First-principles data

| formula | symmetry | system | theory | remark | result |
|---|---|---|---|---|---|
| GeSi2O6 | No. 21 | at a pressure of 3 GPa | DFT-PBE | - | volume 14.5 Å³/atom |
| InGaZnO4 | No. 160 | +0.75% (0001) biaxial strain | PET-OMAD-S+D3(BJ) (machine-learned potential) | - | energy relative to the unstrained cell 1.100 meV/atom; mean in-plane stress, positive in tension 1.998 GPa |
| ordered Hf0.75Zr0.25O2 | No. 115 | +1% (100) biaxial strain | DFT-PBE | - | volume 11.4 Å³/atom |
| SnZnSe2 | No. 156 | - | DFT-PBEsol | - | hole mass (harmonic mean over directions) 0.367 m_e |
| Sn2Si3C5 | R3m | - | DFT-PBEsol | - | volume 12.9 Å³/atom |
| ordered InP0.5As0.5 | No. 115 | +1.5% (001) biaxial strain | DFT (LDA) | without LO-TO splitting | highest zone-center phonon 300 cm-1 |
| ordered W0.5Mo0.5O3 | No. 4 | under +3.38% shear between [100] and [010] | optB88-vdW | - | calculated band gap 1.29 eV |
| Ta2W2Ge3Si5 | No. 6 | - | PET-OMAD-S (machine-learned potential) | - | formation energy -0.32 eV/atom |